Calculated properties

With DFT-r2SCAN, we obtain for Nb3TiO8 (space group P-4m2, no. 115) a density of 4.87 g/cm³, an energy above competing phases of 98 meV/atom, a cohesive energy of 6.72 eV/atom and a states at Fermi level of 0.44 per eV per atom.

With r2SCAN+U, we obtain for RhGa2Cu3O6 (space group P6_3/mcm, no. 193) a highest vibration at Γ, without the longitudinal shift of 740 cm⁻¹, a share of the strongest infrared line in the strength of all of 38 %, a strength of the strongest infrared line of 1998 km/mol per formula unit, a strength per volume of all the infrared lines of 39.53 km/mol per Å³ and a frequency of the strongest infrared line of 490 cm⁻¹.

Calculations on Pt4Y4O13 (space group Imm2, no. 44) (temperature: 300, grain: 50) with Boltzmann equation in PET-MAD, on a structure that the potential relaxed and DFT didn't yield a share of the lattice thermal conductivity that is tunnelling between modes at 300 K by the Boltzmann equation in a learned potential of 4.02 %, a share of the heat-carrying phonons' scattering that is by four-phonon collisions at 300 K by the Boltzmann equation in a learned potential of 7.3 %, a free path beyond which half of the heat is carried at 300 K by the Boltzmann equation in a learned potential of 82.1 nm, a lattice thermal conductivity along a at 300 K by the Boltzmann equation in a learned potential of 11.53 W/(m K), a lattice thermal conductivity along b at 300 K by the Boltzmann equation in a learned potential of 8.86 W/(m K) and a lattice thermal conductivity along c at 300 K by the Boltzmann equation in a learned potential of 9.00 W/(m K).

Calculations on Ti2Li2O3 (space group R-3m, no. 166) with DFT-HSE06 yield a complexity factor of the holes in HSE06 of 1.4, a hole mass in HSE06, in the lightest direction of 0.33 mₑ, a hole mass in HSE06, in the heaviest direction of 2.22 mₑ, a least vertical distance from the holes' band to the next, near its edge, in HSE06 of 1.01 eV, an assured complexity factor of the holes in HSE06 of 1.4 and an assured density-of-states mass of the holes in HSE06 of 0.57 mₑ.

With DFT-HSE06, we obtain for Be2CuBS4 (space group Pmc2_1, no. 26) a calculated least direct gap of 3.75 eV.

With DFT-r2SCAN, we obtain for the (11-2) surface of SmAc3Be4O10 (space group P1) a surface energy of 1.27 J/m².

With DFT-r2SCAN, we obtain for Mo3LaO6 (space group P-1, no. 2) (temperature: 300) a lattice thermal conductivity along c at 300 K by the Boltzmann equation in r2SCAN of 7.59 W/(m K).

With r2SCAN+rVV10, we obtain for Zr3SeS5 (space group P31m, no. 157) a shear modulus of 25 GPa and a Young's modulus of 61 GPa.